DFT results

We ran HSE06 on r2SCAN geometries on an H atom (neighbours Zn at 1.75 Å (which has 5 O); nearest O at 2.28 and 2.49 Å) with the most spin in its sphere at interstitial H (charge 0; as H on metal; nearest metals Zn at 1.7 Å, Zn at 2.3 Å, In at 2.7 Å, Ga at 2.7 Å and Zn at 3.0 Å) in amorphous In-Ga-Zn oxide (In:Ga:Zn = 1:1:2) (remark: a learned potential made the glass; this form is never the stable one in HSE06) and found that its ¹H isotropic hyperfine parameter a is 1054 MHz, its ¹H A-tensor principal value (smallest by absolute value) is 1051 MHz, its ¹H hyperfine coupling tensor principal component (intermediate in magnitude) is 1055 MHz and its principal hyperfine parameter A_ii of ¹H (largest in magnitude) is 1058 MHz. We ran DFT-r2SCAN on an H atom (neighbours Ga at 1.66 Å (which has 3 O), In at 1.98 Å (3 O); nearest O at 2.77 and 2.80 Å) at an O vacancy holding one H (charge 0; as H on metal; the missing O was bonded to 2 In and 1 Ga; nearest metals Ga at 1.8 Å, In at 2.0 Å, In at 3.0 Å, Zn at 3.1 Å and In at 3.8 Å) in amorphous InGaZnO4 of low density (4.75 g/cm³) (remark: not checked against measurements; a learned potential made the glass; this form is never the stable one in HSE06) and found that its ¹H isotropic hyperfine parameter a is 4.7 MHz, its ¹H A-tensor principal value (smallest by absolute value) is 3.0 MHz, its ¹H hyperfine coupling tensor principal component (intermediate in magnitude) is 3.1 MHz and its principal hyperfine parameter A_ii of ¹H (largest in magnitude) is 8.0 MHz. When an H atom (neighbours Zn at 1.70 Å (which has 4 O); nearest O at 2.25 and 2.33 Å) with the most spin in its sphere at interstitial H (charge 0; as H on metal; nearest metals Zn at 1.7 Å, In at 2.5 Å, In at 2.7 Å, Zn at 2.9 Å and In at 3.1 Å) in amorphous multicomponent oxide with In, Ga and Zn cations in a mole ratio of 4:1:1 is calculated with LAK on r2SCAN geometries (remark: a learned potential made the glass; the structure isn't a minimum in HSE06; this form is never the stable one in HSE06), the ¹H isotropic hyperfine parameter a is 904 MHz, the ¹H A-tensor principal value (smallest by absolute value) is 903 MHz, the ¹H hyperfine coupling tensor principal component (intermediate in magnitude) is 903 MHz and the principal hyperfine parameter A_ii of ¹H (largest in magnitude) is 905 MHz. We ran HSE06 on r2SCAN geometries on an H atom (neighbours Ga at 1.70 Å (which has 3 O), Zn at 1.70 Å (3 O); nearest O at 2.61 and 2.76 Å) at an O vacancy holding one H (charge 0; as H on metal; the missing O was bonded to 2 Ga and 2 Zn; nearest metals Zn at 1.9 Å, Ga at 2.1 Å, Ga at 2.1 Å, Zn at 2.3 Å and Zn at 3.2 Å) in amorphous gallium zinc oxide with an atomic Ga:Zn ratio of 1:1 (remark: not checked against measurements; a learned potential made the glass; this form is never the stable one in HSE06) and found that its ¹H isotropic hyperfine parameter a is 24.8 MHz, its ¹H A-tensor principal value (smallest by absolute value) is 22.0 MHz, its ¹H hyperfine coupling tensor principal component (intermediate in magnitude) is 22.3 MHz and its principal hyperfine parameter A_ii of ¹H (largest in magnitude) is 30.2 MHz. We ran HSE06 on r2SCAN geometries on an H atom (neighbours Zn at 1.72 Å (which has 4 O); nearest O at 2.29 and 2.31 Å) with the most spin in its sphere at interstitial H (charge 0; as H on metal; nearest metals Zn at 1.7 Å, Ga at 2.3 Å, Ga at 2.6 Å, Ga at 2.9 Å and Ga at 3.0 Å) in amorphous multicomponent oxide with In, Ga and Zn cations in a mole ratio of 1:2:1 (remark: a learned potential made the glass; this form is never the stable one in HSE06) and found that its ¹H isotropic hyperfine parameter a is 1081 MHz, its ¹H A-tensor principal value (smallest by absolute value) is 1079 MHz, its ¹H hyperfine coupling tensor principal component (intermediate in magnitude) is 1080 MHz and its principal hyperfine parameter A_ii of ¹H (largest in magnitude) is 1083 MHz. We ran HSE06 on r2SCAN geometries on an H atom (neighbours In at 1.81 Å (which has 4 O), In at 2.02 Å (3 O); nearest O at 2.45 and 2.69 Å) at an O vacancy holding one H (charge 0; as H on metal; the missing O was bonded to 3 In; nearest metals In at 1.7 Å, Zn at 2.4 Å, In at 2.5 Å, Zn at 2.5 Å and Zn at 3.2 Å) in amorphous In-Zn oxide (In:Zn = 2:1) (remark: not checked against measurements; a learned potential made the glass; the structure isn't a minimum in HSE06; it may ionize in a larger cell; this form is never the stable one in HSE06) and found that its ¹H isotropic hyperfine parameter a is 178 MHz, its ¹H A-tensor principal value (smallest by absolute value) is 177 MHz, its ¹H hyperfine coupling tensor principal component (intermediate in magnitude) is 178 MHz and its principal hyperfine parameter A_ii of ¹H (largest in magnitude) is 181 MHz. We ran LAK on r2SCAN geometries on an H atom (neighbours Ga at 1.59 Å (which has 3 O), Ga at 2.02 Å (4 O); nearest O at 2.73 and 2.74 Å) at an O vacancy holding two H (charge +1; as one H on metal and a hydroxyl; the missing O was bonded to 3 Ga; nearest metals Ga at 1.9 Å, Ga at 1.9 Å, Ga at 2.5 Å, Ga at 3.3 Å and Ga at 3.5 Å) in amorphous Ga2O3 (remark: not checked against measurements; a learned potential made the glass; this form is never the stable one in HSE06) and found that its ¹H isotropic hyperfine parameter a is 5 MHz, its ¹H A-tensor principal value (smallest by absolute value) is 0.8 MHz, its ¹H hyperfine coupling tensor principal component (intermediate in magnitude) is 1.3 MHz and its principal hyperfine parameter A_ii of ¹H (largest in magnitude) is 13.0 MHz. We ran DFT-r2SCAN on an H atom (neighbours Zn at 1.65 Å (which has 3 O), Zn at 1.68 Å (3 O); nearest O at 2.71 and 2.74 Å) at an O vacancy holding two H (charge +1; as two H on metals; the missing O was bonded to 4 Zn; nearest metals Zn at 1.8 Å, Zn at 1.9 Å, Zn at 2.3 Å, Zn at 2.4 Å and Zn at 3.1 Å) in amorphous indium zinc oxide with an atomic In:Zn ratio of 1:5 (remark: a learned potential made the glass; the structure isn't a minimum in HSE06; this form is never the stable one in HSE06) and found that its ¹H isotropic hyperfine parameter a is 2.4 MHz, its ¹H A-tensor principal value (smallest by absolute value) is 0.7 MHz, its ¹H hyperfine coupling tensor principal component (intermediate in magnitude) is 1.9 MHz and its principal hyperfine parameter A_ii of ¹H (largest in magnitude) is 4.5 MHz. When an H atom (neighbours Ga at 1.66 Å (which has 3 O), Zn at 1.80 Å (3 O); nearest O at 2.51 and 2.71 Å) at an O vacancy holding one H (charge 0; as H on metal; the missing O was bonded to 2 Ga and 1 Zn; nearest metals Ga at 1.7 Å, Ga at 2.1 Å, Zn at 2.2 Å, Ga at 3.1 Å and Ga at 3.3 Å) in amorphous gallium zinc oxide with an atomic Ga:Zn ratio of 2:1 is calculated with DFT-r2SCAN (remark: not checked against measurements; a learned potential made the glass; it may ionize in a larger cell; this form is never the stable one in HSE06), the ¹H isotropic hyperfine parameter a is 51.5 MHz, the ¹H A-tensor principal value (smallest by absolute value) is 46.0 MHz, the ¹H hyperfine coupling tensor principal component (intermediate in magnitude) is 46.2 MHz and the principal hyperfine parameter A_ii of ¹H (largest in magnitude) is 62.3 MHz. We ran HSE06 on r2SCAN geometries on an H atom (neighbours In at 1.80 Å (which has 4 O); nearest O at 2.85 and 2.94 Å) at an O vacancy holding one H (charge 0; as H on metal; the missing O was bonded to 3 In; nearest metals In at 2.1 Å, In at 2.5 Å, In at 2.5 Å, In at 3.3 Å and In at 3.6 Å) in amorphous In2O3 (remark: not checked against measurements; a learned potential made the glass; it may ionize in a larger cell; this form is never the stable one in HSE06) and found that its ¹H isotropic hyperfine parameter a is 27.8 MHz, its ¹H A-tensor principal value (smallest by absolute value) is 22.8 MHz, its ¹H hyperfine coupling tensor principal component (intermediate in magnitude) is 23.1 MHz and its principal hyperfine parameter A_ii of ¹H (largest in magnitude) is 37.7 MHz. When an H atom (neighbours Ga at 1.83 Å (which has 4 O); nearest O at 2.64 and 2.74 Å; H at 0.908 Å) at an O vacancy holding two H (charge +1; as H2; the missing O was bonded to 1 In and 2 Ga; nearest metals Ga at 2.1 Å, In at 2.5 Å, Ga at 2.6 Å, Ga at 2.9 Å and Ga at 3.4 Å) in amorphous multicomponent oxide with In, Ga and Zn cations in a mole ratio of 1:4:1 is calculated with DFT-r2SCAN (remark: not checked against measurements; a learned potential made the glass; this form is never the stable one in HSE06), the ¹H isotropic hyperfine parameter a is 122 MHz, the ¹H A-tensor principal value (smallest by absolute value) is 101 MHz, the ¹H hyperfine coupling tensor principal component (intermediate in magnitude) is 103 MHz and the principal hyperfine parameter A_ii of ¹H (largest in magnitude) is 162 MHz. We ran DFT-r2SCAN on an H atom (neighbours Zn at 1.69 Å (which has 4 O), In at 2.06 Å (5 O); nearest O at 2.23 and 2.48 Å) with the most spin in its sphere at interstitial H (charge 0; as H on metal; nearest metals Zn at 1.7 Å, In at 2.1 Å, In at 2.5 Å, Zn at 2.9 Å and Zn at 3.0 Å) in amorphous indium zinc oxide with an atomic In:Zn ratio of 1:2 (remark: a learned potential made the glass; the structure isn't a minimum in HSE06; this form is never the stable one in HSE06) and found that its ¹H isotropic hyperfine parameter a is 633 MHz, its ¹H A-tensor principal value (smallest by absolute value) is 631 MHz, its ¹H hyperfine coupling tensor principal component (intermediate in magnitude) is 632 MHz and its principal hyperfine parameter A_ii of ¹H (largest in magnitude) is 635 MHz. We ran DFT-r2SCAN on an H atom (neighbours Zn at 1.72 Å (which has 4 O), Zn at 2.02 Å (4 O), Zn at 2.02 Å (4 O); nearest O at 2.13 and 2.39 Å) with the most spin in its sphere at interstitial H (charge 0; as H on metal; nearest metals Zn at 1.7 Å, Zn at 2.0 Å, Zn at 2.0 Å, Zn at 2.7 Å and Zn at 3.1 Å) in amorphous In-Zn oxide (In:Zn = 1:3) (remark: a learned potential made the glass; the structure isn't a minimum in HSE06; this form is never the stable one in HSE06) and found that its ¹H isotropic hyperfine parameter a is 713 MHz, its ¹H A-tensor principal value (smallest by absolute value) is 710 MHz, its ¹H hyperfine coupling tensor principal component (intermediate in magnitude) is 714 MHz and its principal hyperfine parameter A_ii of ¹H (largest in magnitude) is 716 MHz. We ran DFT-r2SCAN on an H atom (neighbours Zn at 1.60 Å (which has 3 O), Zn at 1.69 Å (4 O); nearest O at 2.27 and 2.57 Å) at an O vacancy holding one H (charge 0; as H on metal; the missing O was bonded to 2 In and 2 Zn; nearest metals In at 1.8 Å, In at 2.0 Å, In at 2.5 Å, Zn at 2.5 Å and Zn at 2.8 Å) in amorphous multicomponent oxide with In, Ga and Zn cations in a mole ratio of 5:1:6 (remark: not checked against measurements; a learned potential made the glass; it may ionize in a larger cell; this form is never the stable one in HSE06) and found that its ¹H isotropic hyperfine parameter a is 72.5 MHz, its ¹H A-tensor principal value (smallest by absolute value) is 71.0 MHz, its ¹H hyperfine coupling tensor principal component (intermediate in magnitude) is 71.1 MHz and its principal hyperfine parameter A_ii of ¹H (largest in magnitude) is 75.3 MHz. We ran DFT-r2SCAN on an H atom (neighbours Zn at 1.78 Å (which has 4 O), Zn at 1.79 Å (3 O); nearest O at 2.38 and 2.42 Å) with the most spin in its sphere at interstitial H (charge 0; as H on metal; nearest metals Zn at 1.8 Å, Zn at 1.8 Å, Ga at 3.1 Å, In at 3.1 Å and Zn at 3.2 Å) in amorphous In-Ga-Zn oxide (In:Ga:Zn = 1:1:4) (remark: a learned potential made the glass; the structure isn't a minimum in HSE06; this form is never the stable one in HSE06) and found that its ¹H isotropic hyperfine parameter a is 685 MHz, its ¹H A-tensor principal value (smallest by absolute value) is 683 MHz, its ¹H hyperfine coupling tensor principal component (intermediate in magnitude) is 685 MHz and its principal hyperfine parameter A_ii of ¹H (largest in magnitude) is 687 MHz. When an H atom (neighbours Zn at 1.71 Å (which has 3 O), Zn at 1.78 Å (4 O), Zn at 2.05 Å (4 O); nearest O at 2.52 and 2.60 Å) at interstitial H (charge 0; as H on metal; nearest metals Zn at 1.7 Å, Zn at 1.8 Å, Zn at 2.1 Å, Zn at 3.5 Å and Ga at 3.5 Å) in amorphous In-Ga-Zn oxide (In:Ga:Zn = 2:1:3) is calculated with DFT-r2SCAN (remark: a learned potential made the glass; the structure isn't a minimum in HSE06; this form is never the stable one in HSE06), the ¹H isotropic hyperfine parameter a is 413 MHz, the ¹H A-tensor principal value (smallest by absolute value) is 412 MHz, the ¹H hyperfine coupling tensor principal component (intermediate in magnitude) is 414 MHz and the principal hyperfine parameter A_ii of ¹H (largest in magnitude) is 414 MHz. When an H atom (neighbours Zn at 1.75 Å (which has 4 O), In at 2.10 Å (4 O); nearest O at 2.29 and 2.43 Å) at interstitial H (charge 0; as H on metal; nearest metals Zn at 1.7 Å, In at 2.1 Å, In at 3.0 Å, In at 3.1 Å and In at 3.2 Å) in amorphous In-Zn oxide (In:Zn = 5:1) is calculated with HSE06 on r2SCAN geometries (remark: a learned potential made the glass; the structure isn't a minimum in HSE06; this form is never the stable one in HSE06), the ¹H isotropic hyperfine parameter a is 703 MHz, the ¹H A-tensor principal value (smallest by absolute value) is 701 MHz, the ¹H hyperfine coupling tensor principal component (intermediate in magnitude) is 703 MHz and the principal hyperfine parameter A_ii of ¹H (largest in magnitude) is 704 MHz. We ran DFT-r2SCAN on an H atom (neighbours Ga at 1.94 Å (which has 4 O), Ga at 2.15 Å (4 O); nearest O at 2.29 and 2.37 Å; H at 0.910 Å) at an O vacancy holding two H (charge +1; as H2; the missing O was bonded to 4 Ga; nearest metals Ga at 1.9 Å, Ga at 2.2 Å, Ga at 2.3 Å, Ga at 2.3 Å and Ga at 3.3 Å) in amorphous indium gallium oxide with an atomic In:Ga ratio of 1:2 (remark: not checked against measurements; a learned potential made the glass; this form is never the stable one in HSE06) and found that its ¹H isotropic hyperfine parameter a is 316 MHz, its ¹H A-tensor principal value (smallest by absolute value) is 309 MHz, its ¹H hyperfine coupling tensor principal component (intermediate in magnitude) is 311 MHz and its principal hyperfine parameter A_ii of ¹H (largest in magnitude) is 329 MHz. When an H that isn't a hydroxyl's at an O vacancy holding one H (charge 0; with one electron trapped on metals) in amorphous multicomponent oxide with In, Ga and Zn cations in a mole ratio of 1:3:6 is calculated with LAK on r2SCAN geometries (remark: not checked against measurements; a learned potential made the glass; such forms are almost never the stable ones; some sites may ionize in a larger cell), the mean ¹H A_iso over 14 sites is 68 MHz, the minimum isotropic ¹H HFCC across 14 sites is 2 MHz, the highest ¹H isotropic hyperfine coupling A_iso among 14 sites is 220 MHz, the variability (1 SD) of the Fermi contact term of the ¹H hyperfine interaction across 14 sites is 76 MHz, the isotropic ¹H hyperfine coupling (mean over the 5 sites where it's bonded to 1 Ga and 1 Zn) is 59 MHz and the isotropic ¹H hyperfine coupling (mean over the 3 sites where it's bonded to 1 Ga and 2 Zn) is 70 MHz. We ran HSE06 on r2SCAN geometries on an H atom (neighbours In at 2.27 Å (which has 4 O), In at 2.35 Å (6 O); nearest O at 2.10 and 2.27 Å) with the most spin in its sphere at interstitial H (charge 0; as H on metal; nearest metals In at 2.3 Å, Ga at 2.3 Å, In at 2.4 Å, Ga at 2.4 Å and Ga at 2.9 Å) in amorphous multicomponent oxide with In, Ga and Zn cations in a mole ratio of 2:2:1 (remark: a learned potential made the glass; this form is never the stable one in HSE06) and found that its ¹H isotropic hyperfine parameter a is 1177 MHz, its ¹H A-tensor principal value (smallest by absolute value) is 1172 MHz, its ¹H hyperfine coupling tensor principal component (intermediate in magnitude) is 1176 MHz and its principal hyperfine parameter A_ii of ¹H (largest in magnitude) is 1181 MHz. When an H atom (neighbours Ga at 1.55 Å (which has 3 O), Ga at 2.00 Å (4 O); nearest O at 2.24 and 2.72 Å) at an O vacancy holding one H (charge 0; as H on metal; the missing O was bonded to 3 Ga; nearest metals Ga at 1.9 Å, Ga at 1.9 Å, Ga at 2.5 Å, Ga at 3.3 Å and Ga at 3.3 Å) in amorphous multicomponent oxide with In, Ga and Zn cations in a mole ratio of 1:3:2 is calculated with HSE06 on r2SCAN geometries (remark: not checked against measurements; a learned potential made the glass; this form is never the stable one in HSE06), the ¹H isotropic hyperfine parameter a is 4.5 MHz, the ¹H A-tensor principal value (smallest by absolute value) is 2.9 MHz, the ¹H hyperfine coupling tensor principal component (intermediate in magnitude) is 3.7 MHz and the principal hyperfine parameter A_ii of ¹H (largest in magnitude) is 6.8 MHz. We ran HSE06 on r2SCAN geometries on an H atom (neighbours Zn at 1.82 Å (which has 4 O), Zn at 1.82 Å (4 O); nearest O at 2.35 and 2.65 Å) at interstitial H (charge 0; as H on metal; nearest metals Zn at 1.8 Å, Zn at 1.8 Å, Zn at 2.9 Å, Zn at 3.1 Å and In at 3.6 Å) in amorphous In-Zn oxide (In:Zn = 1:1) (remark: a learned potential made the glass; this form is never the stable one in HSE06) and found that its ¹H isotropic hyperfine parameter a is 844 MHz, its ¹H A-tensor principal value (smallest by absolute value) is 842 MHz, its ¹H hyperfine coupling tensor principal component (intermediate in magnitude) is 844 MHz and its principal hyperfine parameter A_ii of ¹H (largest in magnitude) is 846 MHz. When an H atom (neighbours Ga at 1.57 Å (which has 3 O); nearest O at 2.62 and 2.78 Å) at an O vacancy holding one H (charge 0; as H on metal; the missing O was bonded to 1 Ga and 2 Zn; nearest metals Ga at 1.6 Å, Zn at 2.1 Å, Zn at 2.9 Å, Zn at 3.1 Å and Zn at 3.5 Å) in amorphous Ga-Zn oxide (Ga:Zn = 1:5) is calculated with LAK on r2SCAN geometries (remark: not checked against measurements; a learned potential made the glass; this form is never the stable one in HSE06), the ¹H isotropic hyperfine parameter a is 22.1 MHz, the ¹H A-tensor principal value (smallest by absolute value) is 19.6 MHz, the ¹H hyperfine coupling tensor principal component (intermediate in magnitude) is 20.6 MHz and the principal hyperfine parameter A_ii of ¹H (largest in magnitude) is 26.1 MHz. When an H atom (neighbours Zn at 1.93 Å (which has 4 O), Ga at 2.16 Å (4 O); nearest O at 2.29 and 2.40 Å) with the most spin in its sphere at interstitial H (charge 0; as H on metal; nearest metals Zn at 1.9 Å, Ga at 2.2 Å, Ga at 2.8 Å, Ga at 2.9 Å and Ga at 3.0 Å) in amorphous gallium zinc oxide with an atomic Ga:Zn ratio of 5:1 is calculated with DFT-r2SCAN (remark: a learned potential made the glass; this form is never the stable one in HSE06), the ¹H isotropic hyperfine parameter a is 1174 MHz, the ¹H A-tensor principal value (smallest by absolute value) is 1170 MHz, the ¹H hyperfine coupling tensor principal component (intermediate in magnitude) is 1174 MHz and the principal hyperfine parameter A_ii of ¹H (largest in magnitude) is 1180 MHz.